[r2SCAN ΔSCF] monoclinic ZrO2(010) sandwiched between TiN(001) electrodes with an excess of 5.5 O atoms/nm², O atom (bonded to 1 Ti at 1.95 Å and 2 Zr at 1.99 to 2.49 Å; 2.8 Å from the defect's centre; 2.0 Å into the monoclinic ZrO2(010) from the electrode's outer plane) at F on N's site (in the electrode's outer plane) in a stack (remark: atoms' shifts narrowly missed their lab check; one small model of the interface; the oxide's binding energies are probably too high): O 1s BE (vs. EF, calibrated to one measured line) = 529.65 eV
[r2SCAN+rVV10] Si(100)-(2×1) surface made up of H–Si–Si–NH2 dimers with all NH2 groups on one side of the row, band of the antisymmetric N-H stretch of NH2 bonded to Si (2 modes per cell) at the reacting site before the step N-H* + Hf(NEtMe)4 → N-Hf(NEtMe)3* + HNEtMe, 1.2 nm² cell: average length of the stretching bonds = 1.013 Å, Cartesian IFC between the bonded atoms in the bond direction = 41.3 eV/Å²
[LC-ωPBE-D3(BJ)/SMD//B3LYP-D4] Si–Si bond rupture on H₂O attack in aqueous medium (silicon represented by the cluster Si(OH)3–SiH2SiH3), 3 further explicit waters, in pure water, an alternative to the lowest path found, associative path (remark: this method missed its lab check): activation free energy at 25 °C (largest rise from the reactants or any earlier minimum) = 111.0 kJ mol⁻¹
[ωB97X-D3(BJ)] the gas-phase protolysis SiH3N(CH3)2 + CH3SH → SiH3SCH3 + HN(CH3)2: ΔrS(298 K, 1 bar) = 1.3 J/(mol K), vibrational zero-point term in ΔrH = 8.0 kJ mol⁻¹
[r2SCAN+rVV10//rev-vdW-DF2] elementary step Ir(acac)3* → Ir(CH3C(O)CC(CH3)O)(acac)2* + H* on Ir(211) with 4.4 Al nm⁻² preadsorbed, 1.82 nm² cell, acac: acetylacetonate (remark: the same calculation in rev-vdW-DF2 missed its lab check on clean surfaces' barriers): ETS − EIS, with the adsorbed reactant as initial state = 0.34 eV, transition-state energy referenced to the vapor-phase reactant = -3.44 eV
[r2SCAN+rVV10] a free-standing (101) film of 6 cation layers cut from tetragonal (P42/nmc) Hf0.5Zr0.5O2, indexed on a 3.6 × 3.6 × 5.2 Å cell, Hf and Zr in alternate planes, bare, doped with 1 N for O and 1 F for O per 45 Å² cell, dopants in the outermost cation layer (remark: not checked against measurements; the doped film is only metastable): average number of cation neighbors of N = 4, ⟨d_bond⟩ of N = 2.100 Å, average Bader charge of N = -1.65 e, average number of cation neighbors of F = 2, ⟨d_bond⟩ of F = 2.290 Å, average Bader charge of F = -0.82 e
[LDA on r2SCAN+rVV10 geometries] short-circuited Ru/wz-AlN/Ru heterostructure with all layers (0001)-oriented, 8 cation planes thick, hcp Ru strained to fit the film, abrupt single-domain model, with 1/3 N removed for each outermost cation at its top interface, polarized away from the top interface (remark: the same calculation in HSE06 missed its lab check): Schottky barrier for electrons ΦBn (P away from the contact) = 2.01 eV, electron barrier Φe at the interface with positive bound polarization charge = 2.77 eV, hole injection barrier at the electrode from which the polarization points away = 2.33 eV, p-type Schottky barrier with polarisation pointing towards the interface = 1.57 eV
[GGA-PBEsol] alpha-cristobalite SiO2 (101) surface carrying 4.9 × 10¹⁴ single silanols/cm², band of the antisymmetric N-C stretch of CH3 bonded to N (mixed with the rock of CH3 bonded to C; 2 modes per cell) at the reacting site after the step O-H* + Mo(NtBu)2(NMe2)2 → O-Mo(NtBu)2(NMe2)* + HNMe2, 1.6 nm² cell (remark: the product may have lower forms): average length of the stretching bonds = 1.449 Å
[ωB97M-V/SMD//B3LYP-D4 with no outer waters] aqueous [Ag(SO4)(OH)]²⁻, linear, singlet, ligand bound by 1 sulfuryl O; ligand, in any protonation state: sulfate: IAO charge on Ag = 0.66 e, total IAO charge on coordinated SO4 = -1.85 e, sum of IAO atomic charges over the OH ligand = -0.81 e, maximum hydrogen IAO charge = 0.365 e
[one-shot HSE06 on r2SCAN+rVV10 orbitals and geometries] unsupported (101) nanosheet comprising 8 cationic layers of orthorhombic Pca21-HfO2, polar axis c, with 3 HF taken up on each face per 36 Å² cell (remark: not checked against measurements; the bare film is only metastable; it may have no barrier to the lower form; sensitive to the arrangement of H; only metastable): ΔIP vs. bare film (bulk VBM reference, mean of both surfaces) = 0.35 eV
[ωB97M(2) with measured sublimation enthalpies and rev-vdW-DF2's formation energy of the solid] reaction Mo(C6H6)2(g) + 4 SiH3Cl(g) → MoSi2(s) + C6H6(g) + 2 SiCl2(g) + 3 C2H2(g) + 6 H2(g) (remark: the same calculation in ωB97M-V missed its lab check): enthalpy change of the reaction at 298 K = 6.27 eV
[RPBE//r2SCAN+rVV10] H-covered GaN(000-1), reaction AlCH3(g) + H* → AlH(CH3)* (insertion in a surface bond) at a surface N atom, H on three top atoms in four, 1.05 nm² cell (remark: not checked against measurements): Ea from the adsorbed state = 0.79 eV, transition state energy with respect to the isolated reactants = -0.12 eV, ΔE‡_rev = 1.97 eV
[B3LYP-D4/C-PCM] transition state 3 for the OH⁻-mediated scission of the Si–Si bond in Si(SiH3)2(OH)–SiH3 (model cluster for Si) in water, 2 further explicit waters, etchant at 1 mol/L, associative path; at this point: H transfer: Si–Si(leaving group) distance = 3.997 Å, unsigned wavenumber of the imaginary mode = 1057 1/cm
[r2SCAN+rVV10] initially bare Rh(111), after adsorbing 1.3 Br per nm², 0.75 nm² cell (remark: its electronic state is in doubt; r2SCAN+rVV10's magnetism here may be an artefact): Bader charge averaged over added bromine atoms that occupy fcc hollow sites and bind 3 Rh each = -0.28 e, d_avg(Br–Rh) for fcc-hollow Br adatoms each bound to 3 Rh = 2.544 Å
[HISS] a Ga dangling bond (backed by three N) with added F near the interface of Si3N4 on the polar faces of GaN, 0.6 Å into the GaN from interface 1, the Ga face, (0001), of GaN against Si3N4 (remark: one site in one model; the site was built around H, so may be tight; a lower structure may be missing; the passivant also bonds to other atoms; not checked against measurements): energy of reaction for passivation, with the atomic chemical potential fixed by F2 molecules and EF at the centre of the GaN band gap (negative if energy is released) = -4.57 eV, energy of passivation by HF with release of 1/2 H2 (exothermic if negative), Fermi level at mid-gap of GaN = -1.53 eV
[GGA-PBEsol] a single Al adatom at an A step (with a square microfacet) of Au(111) (remark: the adatom is metastable, as it's lower once it enters or rearranges the surface): E(step foot) − E(terrace) = -0.955 eV